Hacac adsorbed on Si-terminated MnP-type RhSi(011) (axes b < a < c), Hacac: acetylacetone (enol) by detailed balance with unit sticking on rev-vdW-DF2 (remark: this method missed its lab check on binding energies) → lg(k_des/s⁻¹) at T = 200 °C 4.1, lg(k_des/s⁻¹) at T = 300 °C 6.5, lg(k_des/s⁻¹) at T = 400 °C 8.2
hydrogen interstitial (H_i) in amorphous In-Ga oxide with In:Ga = 2:1 by HISS (remark: a learned potential made the glass; not checked against measurements; only 12 of 32 sites gave a value; in r2SCAN it would probably ionise first at some sites; a larger cell would probably lower r2SCAN's barrier at most sites) → SD over sites of the lowest one-hop barrier from H on a metal to a hydroxyl, charge state -1 0.57 eV
Pca21-phase Hf₀.₅Zr₀.₅O₂ doped with 6.25% Gd and 3.12% Si (cation-site basis) and containing 1.56% compensating O vacancies (O-site basis), stress-free, one quasi-random Zr15Hf14Gd2SiO63 cell, uniform polarization reversal through the tetragonal structure by r2SCAN meta-GGA (remark: not checked against measurements) → ΔEsw (switching barrier) 44.7 meV per formula unit, ΔE(reversed − initial), same dopant site occupancy 35.2 meV per formula unit, Ps along c (ΔP/2) 42.0 μC cm⁻²
pristine Rh(111), C atom (in C5O5W; bonded to O and W; one of 2 alike) of the adsorbed product of the step W(CO)5* → W(CO)4* + CO* (earlier: W(CO)6 dissociates at its bond to CO), coverage 1.01 per nm² by PBEsol ΔSCF on r2SCAN+rVV10 geometries (remark: its lab check passed, but had no case like this; the product may have lower forms) → C 1s binding energy (referenced to the Fermi level, calibrated to one measured line) 285.57 eV